DFT results

DFT (r2SCAN) gives the neutral V(C) defect in AlTi3C4 in No. 221 (Wyckoff 3d, x = 0.5, y = 0, z = 0, carbon-rich growth conditions) a defect formation energy without geometry optimisation of -0.44 eV and a net moment change of 0.0 μB.
DFT (r2SCAN) gives the neutral V(Ge) defect in AgMg3Ba2Ge4 in No. 115 (Ge-rich chemical potential, lattice site 1c, frac. coords. [0.5, 0.5, 0.5]) a defect formation energy without geometry optimisation of 0.77 eV and a net moment change of 0.0 μB.
DFT (r2SCAN) predicts that the neutral Vac(O) defect in V4Bi6SrO20 in No. 2 (Wyckoff position 2i (0.33, 0.91, 0.9), O-rich limit) has a defect formation energy without geometry optimisation of 4.28 eV and a net moment change of 0.0 μB.
DFT (r2SCAN) gives the neutral V(Zn) defect in Zn2SrGe2 in No. 139 (zinc chemical potential at its upper limit) a defect formation energy without geometry optimisation of 0.39 eV.
DFT (r2SCAN) gives the neutral V(C) defect in Ti3C2N in No. 71 (carbon chemical potential at its upper limit) a defect formation energy without geometry optimisation of 1.63 eV and a net moment change of 0.0 μB.
DFT (r2SCAN) gives the neutral V(B) defect in Ba3InB3O9 in No. 148 (boron chemical potential at its upper limit) a defect formation energy without geometry optimisation of 10.67 eV and a net moment change of 1 μB.
DFT (r2SCAN) gives the neutral V(As) defect in Co2SrAs2 in No. 139 (arsenic chemical potential at its upper limit) a defect formation energy without geometry optimisation of 3.39 eV and a net moment change of 0.0 μB.
DFT (r2SCAN) predicts that the neutral V(Pt) defect in Ga7Pt3 in No. 229 (platinum chemical potential at its upper limit) has a defect formation energy without geometry optimisation of 2.92 eV and a net moment change of 0.0 μB.
r2SCAN+rVV10 predicts that the neutral V(I) defect in Ba3SiI2 in No. 70 (16g site at (0.12, 0.12, 0.38), under I-rich conditions) has a defect formation energy without geometry optimisation of 3.80 eV and a net moment change of 1 μB.
r2SCAN+rVV10 predicts that the neutral V(As) defect in Sn2Cd2SbAs3 in No. 5 (2b position, fractional coordinates (0, 0.24, 0.5), arsenic-rich conditions) has a defect formation energy without geometry optimisation of 2.33 eV.
DFT (r2SCAN) gives the neutral V(Ca) defect in In2Ca in No. 194 (calcium chemical potential at its upper limit) a defect formation energy without geometry optimisation of 1.96 eV.
DFT (r2SCAN) gives the neutral V(Ti) defect in H-phase AlTi2N (titanium chemical potential at its upper limit) a defect formation energy without geometry optimisation of 4.05 eV and a net moment change of 0.0 μB.
DFT (r2SCAN) predicts that the neutral V(Si) defect in C49 zirconium disilicide (Si-rich chemical potential, lattice site 4c, frac. coords. [0, 0.45, 0.25]) has a defect formation energy without geometry optimisation of 1.39 eV and a net moment change of 0.0 μB.
DFT (r2SCAN) gives a neutral Sr vacancy in Sr3SeF3 in R-3 (Sr-rich) a defect formation energy without geometry optimisation of 3.33 eV and a net moment change of 2 μB.
DFT (r2SCAN) gives the neutral V(Mn) defect in Mn5Ge3 in No. 193 (4d (1/3, 2/3, z) with z = 0, Mn-rich chemical potentials) a defect formation energy without geometry optimisation of 0.89 eV and a net moment change of -1.7 μB.
DFT (r2SCAN) predicts that a neutral Y vacancy in YBiO4 in P2/c (Y-rich) has a defect formation energy without geometry optimisation of 17.08 eV and a net moment change of 1 μB.